{"formula": "CuAs2O6", "sg": "C2/m", "xc": "derived from displacements and Berry phases for the dielectric response (r2SCAN+U)", "lowest IR-active phonon frequency [cm-1]": 139}
{"formula": "SrCaCuO3", "sg": "Imm2", "xc": "derived from displacements and Berry phases for the dielectric response (r2SCAN+U)", "lowest IR-active phonon frequency [cm-1]": 108}